First-principles data

formula; symmetry; functional; result
monoclinic EuGe₂VO₇; #5; r²SCAN+U; "unscreened plasma frequency 0.36 eV; root-mean-square Fermi velocity 0.58 ×10⁵ m/s; ρλ 232 ×10⁻¹⁶ Ω m²; lowest free-carrier plasma energy 0.22 eV; largest principal value of ωp 0.51 eV; product of resistivity and electron mean free path along the most favourable axis 126 ×10⁻¹⁶ Ω m²"
ZrAuAl; F-43m; DFT (r2SCAN); "electron DOS effective mass 1.1 m0; electron effective density of states (Nc) at 300 K 3.1e+19 per cm³; E_CB2 − E_CB1 0.78 eV; hole effective mass mp* 0.48 m0; m*_DOS,h 1.7 m0; NV (300 K) 5.6e+19 per cm³"
YCuGa; C2/m; DFT (r2SCAN); "unscreened plasma frequency 4.06 eV; root-mean-square Fermi velocity 5.05 ×10⁵ m/s; ρλ 16.5 ×10⁻¹⁶ Ω m²; lowest free-carrier plasma energy 3.35 eV; largest principal value of ωp 4.56 eV; product of resistivity and electron mean free path along the most favourable axis 13.8 ×10⁻¹⁶ Ω m²"
rhombohedral PaHTeS; #160; r²SCAN+rVV10; "mean Bader effective charge QB of Pa 2.09 e; mean Bader effective charge QB of H -0.52 e; mean Bader effective charge QB of Te -0.60 e; mean Bader effective charge QB of S -0.98 e"
trigonal KNaThCl₆; #163; r²SCAN+rVV10; "E above hull 47 meV/atom; E_coh 4.22 eV/atom; mass per unit volume 2.98 g/cm3; energy of formation including the spin-orbit interaction -2.411 eV/atom"
triclinic Cu(C₃H₄O₃N)₂·2H₂O; #2; r²SCAN+rVV10; "average Bader volume of N 11.4 Å^3; average Bader volume of H 3.9 Å^3; average Bader volume of Cu 9.7 Å^3; average Bader volume of C 7.4 Å^3; average Bader volume of O 15.6 Å^3"
tetragonal Na₂HgO₂; #139; DFT (r2SCAN); r2SCAN band gap before spin-orbit correction 2.09 eV
rhombohedral LiThNSe; #166; hybrid DFT (HSE06); calculated energy gap 2.73 eV
hexagonal Sc₆NbTe₂; #189; DFT (r2SCAN); cell volume per atom 23.4 A^3/atom
Hf₂GeC MAX phase; -; DFT (r2SCAN); K0 165 GPa
monoclinic YHf₃Zr₂N₆; #12; DFT (r2SCAN); E_f -1.93 eV/atom
monoclinic Ca₂MnZrO₆; #14; r²SCAN+U; "occupation n_3d per Mn atom 4.8; barycentre of the filled part of the Mn 3d band referenced to the valence band edge Ev -3.44 eV; occupation n_4d per Zr atom 1.9; barycentre of the filled part of the Zr 4d band referenced to the valence band edge Ev -2.79 eV; occupation n_2p per O atom 5.1; barycentre of the filled part of the O 2p band referenced to the valence band edge Ev -1.77 eV"
TbAgPb; P63mc; DFT (r2SCAN); K0 72 GPa
monoclinic Na₃Y₂ScS₆; #12; DFT (r2SCAN); "mean Bader effective charge QB of Na 0.87 e; mean Bader effective charge QB of Y 2.03 e; mean Bader effective charge QB of Sc 1.90 e; mean Bader effective charge QB of S -1.43 e"
orthorhombic Sc₂Zn₃In₃; #47; DFT (r2SCAN); "unscreened plasma frequency 5.38 eV; root-mean-square Fermi velocity 7.10 ×10⁵ m/s; ρλ 12.8 ×10⁻¹⁶ Ω m²; lowest free-carrier plasma energy 4.94 eV; largest principal value of ωp 5.68 eV; product of resistivity and electron mean free path along the most favourable axis 11.5 ×10⁻¹⁶ Ω m²"
monoclinic AgAuS; #11; r²SCAN+rVV10; "Pugh's ratio B/G 3.47; vl 2.62 km s⁻¹; transverse wave speed cT 1.19 km s⁻¹; Debye-averaged speed of sound 1.35 km s⁻¹; ΘD 143 K; theoretical minimum κL 0.36 W m-1 K-1"
orthorhombic CuCr₂WO₈; #65; r²SCAN+U; "dNN(Cr–O) 1.87 Å; dNN(W–O) 1.90 Å; dNN(Cu–O) 1.99 Å"
tetragonal BaCrNiAs₂; #119; DFT (r2SCAN); net spin moment 0.40 μB/atom
tetragonal TiNiPtGa; #119; DFT (r2SCAN); "EFG Vzz (Ti) 1.22 ×10²¹ V/m²; Ti quadrupolar asymmetry parameter ηQ 0.00; Ti NQCC (absolute value) 7.29 MHz; highest Ti NQR frequency 1.56 MHz; EFG Vzz (Ni) -4.28 ×10²¹ V/m²; Ni quadrupolar asymmetry parameter ηQ 0.00"
trigonal ScInVCl₆; #163; r²SCAN+U+rVV10; "mean Bader effective charge QB of Sc 2.01 e; mean Bader effective charge QB of In 0.86 e; mean Bader effective charge QB of V 1.45 e; mean Bader effective charge QB of Cl -0.72 e"
Hf6Cu7Zn16; Fm-3m; DFT (r2SCAN); "σ_abs/V for a small spherical nanoparticle in water at λ = 400–700 nm 18 μm²/μm³; σ_abs/V for a small spherical nanoparticle in water at λ = 700–1350 nm 3.9 μm²/μm³"
orthorhombic SrLa₂H₈; #71; DFT (r2SCAN); "electron effective mass along [100] 0.82 m0; electron effective mass along c 1.1 m0; b-axis electron effective mass 1.8 m0"
SrAg2In; Pnma; DFT (r2SCAN); "real part of the dielectric function at 633 nm -7.3; imaginary dielectric function ε2(633 nm) 20"
tetragonal ordered Sr₀.₇₅Ca₀.₂₅Sn₃; #123; DFT (r2SCAN); "C11 76.9 GPa; C12 31.5 GPa; C13 30.9 GPa; C33 76.0 GPa; C44 29.6 GPa; C66 30.8 GPa"
C14H12Br2O6Zn; C2/c; r²SCAN+rVV10; energy spacing of the two uppermost valence bands 0.00 eV
tetragonal Sr₂CrPt₃As₄; #115; DFT (r2SCAN); "mean Bader effective charge QB of Sr 1.43 e; mean Bader effective charge QB of Cr 0.81 e; mean Bader effective charge QB of Pt -0.82 e; mean Bader effective charge QB of As -0.31 e"
La3Cu2In3; P-62m; DFT (r2SCAN); "EFG Vzz (La) 2.42 ×10²¹ V/m²; La quadrupolar asymmetry parameter ηQ 0.77; La NQCC (absolute value) 12.1 MHz; highest La NQR frequency 2.42 MHz; EFG Vzz (Cu) 4.45 ×10²¹ V/m²; Cu quadrupolar asymmetry parameter ηQ 0.00"
Sr5PtIn2; Pbam; DFT (r2SCAN); "Fermi-level DOS projected onto Sr 4d orbitals (per eV per Sr atom) 0.37; Fermi-level DOS projected onto Pt 5d orbitals (per eV per Pt atom) 0.030; Fermi-level DOS projected onto In 5s orbitals (per eV per In atom) 0.020; Fermi-level DOS projected onto In 5p orbitals (per eV per In atom) 0.88"
monoclinic Cu₃(PO₄)₂·H₂O; #15; DFT (r2SCAN); energy offset ΔE to the next same-spin valence band 0.00 eV
tetragonal thulium oxyiodide; #129; r²SCAN+rVV10; effective mass of electrons 2.00 m0
triclinic C₁₇H₁₅ClO₂S; #2; r²SCAN+rVV10 shifted to the HSE06 gap; "E_onset (direct absorption, α = 1/μm) 4.34 eV; calculated optical absorption onset relative to Eg 0.17 eV; E_onset (direct absorption, α = 10/μm) 4.56 eV; absorption coefficient at 589 nm from direct transitions 0.00 per μm; theoretical maximum power conversion efficiency of a 0.5 μm thick solar cell from direct absorption 0.0 %"
monoclinic Pb₆S₅; #12; r²SCAN+rVV10; "real part of the dielectric function at 633 nm 11; imaginary dielectric function ε2(633 nm) 7.4"